Ga1 N4 Ti3 (R3m) / r²SCAN / net spin moment 0.0 μB per atom
I1 In3 Te4 (C2) / r2SCAN+rVV10 / net spin moment 0.0 μB per atom
Cu3 Gd1 O3 (P222<sub>1</sub>) / r²SCAN / net spin moment 0.0 μB per atom
In3 O6 Sc1 (P6/mmm) / r²SCAN / net spin moment 0.0 μB per atom
Cr3 N2 (I4/mmm) / r2SCAN+rVV10 / net spin moment 0.4 μB per atom
Au1 Se2 V1 (P2<sub>1</sub>/m) / r2SCAN+rVV10 / net spin moment 0.0 μB per atom
Cr1 Mn1 N2 Ta2 (P4mm) / r²SCAN (remark: the magnetic order is undecided) / net spin moment 0.0 μB per atom
Cr2 Ga1 Hf3 N1 (Fd-3m) / r²SCAN / net spin moment 0.0 μB per atom
B4 Co1 Mn2 (Pmmm) / r²SCAN / net spin moment 0.0 μB per atom
N1 O1 P1 Si1 Th3 (R3m) / r²SCAN / net spin moment 0.0 μB per atom
Cu2 Ni1 O5 W1 (P2<sub>1</sub>/m) / r2SCAN+U / net spin moment 0.0 μB per atom
PbZr2O2 (I4/mmm) / r²SCAN / net spin moment 0.0 μB per atom
Ga2 Mn1 O6 Sr1 (C2/c) / r2SCAN+U (remark: the magnetic order is undecided) / net spin moment 0.3 μB per atom
Ni6FeO7 (C2/c) / r2SCAN+U / net spin moment 0.0 μB per atom
B2 Co1 O6 Si1 (R-3) / r2SCAN+U (remark: the magnetic order is undecided) / net spin moment 0.3 μB per atom
BaHfSe3 (P63cm) / r2SCANh / net spin moment 0.0 μB per atom